Simulation summary

Ca2AuAs [Immm], neutral Au-on-Ca antisite, under -3% of biaxial strain in the (110) plane (on the ordered crystal's own axes), 32-atom cell | PBEsol | mean outward shift of the defect site's first shell of neighbours -0.070 Å | largest shift of a host atom 0.177 Å
Pt4SiGe3 [Pm, #6], substitutional Ag on the Pt site (site 3 of 4), 6.25% Ag substitution | r2SCAN | lattice constant a 5.791 Å | lattice constant b 3.669 Å | lattice constant c 6.117 Å | mean distance from the doped site to its 10 nearest neighbours 2.760 Å | change in volume per atom 0.854 %
α-germanium monoselenide [Pnma, #62] | PET-OMAD-S (machine-learned potential) (remark: doubtful: it includes the strain energy of another functional's geometry) | formation energy -0.2 eV/atom; vs experimental value: formation enthalpy = -50.3 kJ/mol (298.15 K, fluorine combustion calorimetry)
Al2BAs3(11-20) surface [P3m1, #156], 5.7 Å thick layer | PBE | ionization energy 4.5 eV